Computed values

SnZn2Zr5 (Fmmm, no. 69) by hybrid DFT (HSE06) → DOS within ~0.4 eV of E_F 1.069 states/eV per atom
Ga3Co2 (P-3m1, no. 164) by vdW-DF2 → DOS within ~0.4 eV of E_F 0.780 states/eV per atom
L12 ScIr3 (Pm-3m), Nb substituting for Sc, 1 in 8 by DFT (r2SCAN) → DOS within ~0.4 eV of E_F 0.851 states/eV per atom
AlTa3C2 (P6_3/mmc, no. 194), substitutional Hf on the Ta site (Hf_Ta) (3-fold site), doped with 4.17% hafnium by DFT (PBEsol) → DOS within ~0.4 eV of E_F 0.238 states/eV per atom
NbZr2ScC4 (Imma, no. 74) by hybrid DFT (HSE06) → DOS within ~0.4 eV of E_F 0.130 states/eV per atom
Al4Ni2IrRu (R-3m, no. 166), substitutional Pt on the Ir site (Pt_Ir), 1 of 4 replaced by r2SCAN-L → DOS within ~0.4 eV of E_F 0.487 states/eV per atom
In2Pd9Y (P4/mmm, no. 123) by vdW-DF2 → DOS within ~0.4 eV of E_F 0.679 states/eV per atom
CuSr2O2ClBr (I4mm, no. 107) by r2SCAN+SOC → DOS within ~0.4 eV of E_F 0.127 states/eV per atom